Computed values

Calculations on the band of the antisymmetric C-H stretch of CH3 bonded to N (the 2nd highest in wavenumber of 3 such; one mode per cell) at the reacting site after the step N-H* + HfCp(NMe2)3 → N-Hf(C5H5)(NMe2)2* + HNMe2 on (0001) face of beta-Si3N4 carrying 6.0 NH2 sites and 6.0 NH sites per nm² (1.5 nm² per periodic cell) with r2SCAN+rVV10 (remark: the product may have lower forms) yield a mean length of the stretching bonds of 1.095 Å and a Cartesian force constant between the bond's two atoms (along the bond) of 29.0 eV/Å². With PBEsol, we obtain for the band of the symmetric Si-Cl stretch of Cl bonded to Si (one mode per cell) at the reacting site after the step SiH2Cl2(g) → SiHCl2* + H* (at the two atoms of one dimer (bare Si and bare Ge)) on Si(001)-2×1 surface without adsorbates (2.4 nm² per periodic cell) (remark: the product may have lower forms) a mean length of the stretching bonds of 2.056 Å. Calculations on the band of the O-H stretch of hydrogen-bonded OH bonded to Si (2 modes per cell) at the reacting site before the step Hf-O-H* + HfCl4 → Hf-O-HfCl3* + HCl (earlier: HfCl4 binds at O-H and loses Cl as HCl, then H2O replaces the grafted group's Cl with OH, releasing HCl (three times)) on hydroxylated α-cristobalite SiO2(101) (single silanols, 4.9 OH/nm²) (1.6 nm² per periodic cell) with PBEsol yield a mean length of the stretching bonds of 1.004 Å. Calculations on the band of the antisymmetric Si-C stretch of CH3 bonded to Si (mixed with the rock of CH3 bonded to Si; 2 modes per cell) at the reacting site after the step O-H* + SiMe3(NMe2) → O-SiMe3* + HNMe2 on a-Al2O3 (7.2 OH/nm²) (1.1 nm² per periodic cell) with rev-vdW-DF2 (remark: one small patch, and a learned potential made the glass; the product may have lower forms) yield a mean length of the stretching bonds of 1.883 Å. With rev-vdW-DF2, we obtain for the band of the symmetric W-O stretch of O bonded to three W (8 modes per cell) on W(110), with half a layer of O in threefold hollows (2×1) (1.1 nm² per periodic cell) a mean length of the stretching bonds of 2.063 Å. With rev-vdW-DF2, we obtain for the band of the O-H stretch of hydrogen-bonded OH bonded to two Hf (one mode per cell) at the reacting site before the step OH* + aniline → NHPh* + H2O on hydroxylated (-111) face of monoclinic-phase HfO2 with singly coordinated OH at 2.3 nm⁻² and bridging OH at 2.3 nm⁻² (1.3 nm² per periodic cell) a mean length of the stretching bonds of 1.012 Å. Calculations on the band of the antisymmetric N-C stretch of CH3 bonded to N (mixed with the rock of CH3 bonded to N; skeletal bend at Ru bonded to N and 9 Ru; one mode per cell) at the reacting site before the step NMe2* + H* → HNMe2 (earlier: HNMe2 dissociates at a bond to H) on clean Ru(0001) (1.0 nm² per periodic cell) with PBEsol yield a mean length of the stretching bonds of 1.457 Å.